Simulation summary

| crystal | system | method | remark | q(EF = E_VBM), a-InGaZn4O7 [e] |
|---|---|---|---|---|
| O vacancy with added NH near the a-HfO2/a-InGaZn4O7 interface | 0.6 Å into the amorphous InGaZn4O7 from interface 1 | r²SCAN | one site in one model; shallow levels aren't counted; the passivant doesn't stay bonded at the defect; includes a wider rearrangement of the stack; a more oxidized form may be more stable; its depth differs with its charge | 6 |